First-principles data

formula, space group, system, functional, remark, result
the fourth transition state in the aqueous cleavage of the Si-O bond of SiF3-OGa(OH)2(H2O) (a cluster model of a silicate of Ga) by H3PO4, -, "3 further explicit waters, etchant at 1 mol/L, associative path; at this point: 2 H transfers", B3LYP-D4/C-PCM, -, silicon–oxygen separation along the bond to the leaving group 1.811 Å; imaginary frequency magnitude 519 cm^-1
the reactant complex of the gas-phase oxidative addition Ru(CH2CHCH2)2 + CH3CH2I → Ru(CH2CHCH2)2(C2H5)I, -, singlet, ωB97M-V//ωB97X-D3(BJ), not checked against measurements, "H(298 K) − ΣH(free reactants, 298 K) -75.7 kJ/mol"
β-Ga2O3, -, "point defect Na_Ga, on the Ga site with 6 O neighbours at a mean 2.00 Å, net spin 1 μB at charge +1 and 0 μB at charge 0", HISS, this method missed its lab check, (0/+1) thermodynamic transition level above the valence band edge 1.57 eV; (0/+1) thermodynamic transition level below the conduction band edge 3.82 eV
Ni, Fm-3m, "free-standing 0.52 nm thick (100) film, 3 atomic layers", PBEsol, not checked against measurements, formation energy per atom relative to the parent bulk crystal at 0 K 0.656 eV per atom; (E − E_bulk)/A at 0 K (A the nominal surface area) 2.63 J/m2
"bixbyite-type Y2O3(111) prehydroxylated with 3.1 OH/nm² in bridge sites, after uptake of 0.5 HCl/nm²", -, 1.94 nm² cell, RPBE//r2SCAN+rVV10, -, ΔE_vac vs. the unmodified surface (referenced to the potential deep in the slab) 0.30 eV
Zn/1T-PtSe2 monolayer (single adatom), -, -, PBEsol, the same calculation in r2SCAN+rVV10 missed its lab check on metal adatoms, adsorption energy referenced to the isolated gas-phase atom (negative if bound) -0.367 eV
amorphous In-Zn oxide (In:Zn = 2:1), -, "O atom (bonded to 4 In; 2.95 Å from the defect) at an O vacancy with one H 3.1 Å away (charge -1; as H on metal; the missing O was bonded to 3 In; the metals nearest to the vacant site are In at 1.5 Å, In at 2.1 Å, In at 2.4 Å, Zn at 2.4 Å and In at 3.6 Å)", r2SCAN, "such values missed their lab check; a learned potential made the glass; it may ionize in a larger cell; metals trap two of the electrons, and in HSE06 such forms are almost never as stable as charge +1; includes a lasting rearrangement of the glass", C_Q(¹⁷O) -2.07 MHz; asymmetry parameter of the nuclear quadrupole interaction 0.48
Cu2O, Pn-3m, "Na on Cu's site next to interstitial H, in its lowest form at each charge", HSEsol, not checked against measurements, defect relaxation volume for q = 0 9.2 Å3
Ge4SeS3, P-1, "Mo on Ge's site, an ordered alloy, on the 2i site with 3 S neighbours at a mean 2.44 Å", r2SCAN+rVV10, the spin is unsure, μ_Mo in the PAW sphere at defect charge state q = -1 0.95 μB
"SiMe3Cl adsorbed on GaN(0001), with three F for every four top Ga atoms", -, "coverage 0.95 per nm², reacted: split into SiC3H9 (on F) and Cl (on Ga), 1 Si-Cl bond opened", rev-vdW-DF2//r2SCAN+rVV10, not checked against measurements; the slab has an unscreened polarization field; other products may be lower, "adsorption energy with surface reaction, referenced to the gas-phase molecule (exothermic negative) -1.82 eV"
amorphous SiO2 on amorphous InGaZnO4, -, O atom (bonded to 1 H at 0.99 Å and 2 In at 2.08 to 2.14 Å; bonded to the added H; 1.0 Å into the amorphous InGaZnO4 from the interface) at a Ga vacancy with added 2 H (charge -1; 2.4 Å into the amorphous InGaZnO4 from the interface) in a stack, r2SCAN ΔSCF on HSE06 geometries, atoms' shifts narrowly missed their lab check; one small model of the interface; includes a wider rearrangement of the stack; atoms move off their sites, defect-induced shift in the O 1s binding energy of the same atom 0.90 eV
amorphous oxide with a metal composition of In:Ga:Zn = 2:1:3, -, "O atom (of a hydroxyl; neighbours Zn at 2.06 Å (which has 4 O), In at 2.28 Å (5 O), In at 2.38 Å (5 O); H at 0.981 Å; 0.98 Å from the defect) at interstitial H (charge +1; as a hydroxyl; nearest metals Zn at 2.4 Å, In at 2.7 Å, In at 2.7 Å, Zn at 2.9 Å and Zn at 3.0 Å), 1 eV broadening, energy scale calibrated to ZnO's measured peak", r2SCAN with a full core hole, not checked against measurements; a learned potential made the glass, oxygen K-edge photoabsorption cross section at peak 1 of 2 1.12 Mb; maximum cross-section σ_max of O K-edge absorption peak 2 of 2 1.25 Mb
HfZrO4, "Pc, No. 7", "Si_Hf–V_Hf center, polar orthorhombic phase, Hf and Zr in alternate (001) planes, charge -4, C1 symmetry, local vibrational mode: the 2nd highest of 3, mainly a stretch of O-Si", PBEsol at r2SCAN's lattice, "its lab check passed, but had no case like this", wave number within the harmonic approximation 846 cm^-1
"ZrCl4 adsorbed on Pt(111), with a quarter layer of O in fcc hollows (2×2)", -, "coverage 0.94 per nm², intact", vdW-DF2, a bond of the surface opens, closest bonding distance of adsorbate Zr to surface O 1.90 Å
MoN, Pnma, "Li migration by the vacancy mechanism, on Mo's site, paired with a vacancy of Mo, axes b < c < a", RPBE on r2SCAN geometries, "the same calculation in r2SCAN missed its lab check; the perfect host can distort, which makes this less sure; a structure wasn't relaxed in its final electronic state", extrinsic diffusion activation energy (fixed vacancy concentration) 2.45 eV
Ta2N, "P-3m1, No. 164", "isolated 1.17 nm thick (01-11) slab, 15 atomic layers, both faces Ta-terminated and cut 0.18 Å above the next N layer, 300 K, current along [11-2-3]", PBEsol on rescaled r2SCAN geometries, not checked against measurements, Sharvin conductance per unit width 8.31 G₀/nm; area-specific ballistic conductance G_bal/A 0.553 ×10¹⁵ S/m²; area-normalized ballistic conductance relative to bulk 0.648; CRTA conductivity divided by the bulk value at identical τ 0.346
amorphous GaZnO_x (Ga/Zn = 5/1), -, "random atom, defect-free", r2SCAN ΔSCF, not checked against measurements; a learned potential made the glass, "ΔEB(O 1s) averaged over the 6 sites with a first coordination shell of 3 Ga and 1 Zn, measured from the mean O value in the film without defects 0.15 eV; mean Zn 2p core-level binding-energy shift over 16 sites (relative to the Zn mean in the defect-free film) -0.06 eV; ΔBE(Zn 2p) relative to the Zn mean in the defect-free film (min of 16 sites) -0.54 eV; shift in Zn 2p core-electron binding energy (ΔCEBE) from the Zn average of the film without defects, maximum of 16 sites 0.34 eV; 1-sigma scatter of the zinc 2p core-electron binding energy shift (ΔCEBE) across 16 sites 0.24 eV; avg. ΔBE(Zn 2p) (11 sites bonded to 4 O, vs. mean Zn BE of the defect-free film) -0.06 eV"
HfO2, Pca21, "Al on Hf's site next to Y on Hf's site, charge -1, spin 1/2, about C1 symmetry, nucleus: Hf with 7 O at 2.06 to 2.22 Å, 3.58 Å from the atom with the most spin", DD-PBE0 on HSE06 geometries, this charge is never the stable one; the electron may be partly the host's own; the isotropic part lacks core polarization, A_iso(¹⁷⁷Hf) -8.76 MHz; ¹⁷⁷Hf dipolar HFC A_dip (A∥ = A_iso + 2A_dip) 0.26 MHz
α-cristobalite SiO2(101) slab terminated by 2.4 Me3SiO and 2.4 OH groups per nm² of surface, -, "Zr atom (in a molecule with no bond to the surface; bonded to 4 N) of intact adsorbed Zr(NEtMe)4, coverage 0.61 per nm²", r2SCAN on r2SCAN+rVV10 geometries, one of several forms of this termination, ground-state QTAIM charge of Zr 2.33 e; Bader charge of Zr with the core hole (hole charge included) 2.23 e; core-hole-induced increase in the adsorbate's Bader electron count (overestimates CT) 0.06
"Si–H hydrolysis of SiF3-H (aqueous, NH3-assisted)", -, "3 further explicit waters, etchant at 1 mol/L, associative path", DLPNO-CCSD(T)/CBS//B3LYP-D4 plus ωB97M-V/SMD solvation, this method missed its lab check, Δ‡G at 25 °C (greatest increase from the reactants or any preceding local minimum) 103.5 kJ/mol; lg(k/s⁻¹) per bond from Eyring theory at 25 °C and c(etchant) = 1 mol/L -5.3
4L GaS (AbbA BccB CaaC AccA stacking), -, "sites lettered from the bottom, anions in capitals", optB86b-vdW, not checked against measurements, "⟨φ⟩_2 − ⟨φ⟩_1 (layer averages of the electrostatic potential at the atoms, numbered from the lowest layer) -8.4 mV; ⟨φ⟩_3 − ⟨φ⟩_2 (layer averages of the electrostatic potential at the atoms, numbered from the lowest layer) -15.3 mV; ⟨φ⟩_4 − ⟨φ⟩_3 (layer averages of the electrostatic potential at the atoms, numbered from the lowest layer) -7.0 mV"
polar orthorhombic (Pca21) ZrO2 with Pr on 12.5% of the cation sites and compensating vacancies on 3.12% of the O sites, -, "stress-free, one quasi-random Zr28Pr4O62 cell, single domain, axis 1 the long one and 3 along the polarization as counted from fluorite", r2SCAN+rVV10, not checked against measurements; the polar phase is strongly distorted, elastic stiffness C11 310 GPa; elastic stiffness C22 387 GPa; elastic stiffness C33 372 GPa; elastic stiffness C23 137 GPa; elastic stiffness C13 100 GPa; elastic stiffness C12 124 GPa
C_i point defect near the interface of a-HfO2 on a-InGaZn4O7, -, "1.1 Å into the amorphous InGaZn4O7 from interface 2, bonded to 3 O at charge +4, bonded to 1 In + 2 O at charge 0", HSE06, one site in one model; one charge is only metastable; includes a wider rearrangement of the stack; the defect moves or rebonds away from this site; not converged with the cell's size; its depth differs with its charge; this method missed its lab check, "(+2/+1) charge transition level above the a-InGaZn4O7 VBM 4.32 eV; thermodynamic transition level (+2/+1), energy below the conduction band minimum of amorphous InGaZn4O7 -1.84 eV; (+2/+1) charge transition level above the a-HfO2 VBM 4.34 eV; thermodynamic transition level (+2/+1), energy below the conduction band minimum of amorphous HfO2 1.22 eV"
atomic I adsorbed on Ni/Si-terminated NiSi(111) precovered with 1.9 dmap per nm², -, "1.54 nm² cell, dmap: 1-dimethylamino-2-propoxide", r2SCAN+rVV10//rev-vdW-DF2, the same calculation in rev-vdW-DF2 missed its lab check on clean surfaces; the layer has a lower arrangement that the search missed; the clean surface's cell may differ in width, "E_ads − E_ads(clean surface), positive if weaker -0.12 eV"